Crystal & Space group & Case & Functional & Remark & Result \\
\hline
AgPdPt$_2$Sc$_4$ & R$\bar{3}$m & neutral Sc-on-Pt antisite, 32-atom host supercell, chemical potentials taken from the elemental phases & PET-OMat-S (machine-learned potential) & - & formation energy 3.23 eV \\
PdSeO3 & - & H substituting for O (3-fold site) in a sheet, 1 in 18 & HSE06 & doubtful: it relaxed to a cell whose proportions differ from the given one's by over 8% & computed widest gap near the Fermi level 1.407 eV; computed gap between filled and empty levels 1.407 eV; net spin moment of the cell 1 μB; largest spin moment on one atom 0.362 μB \\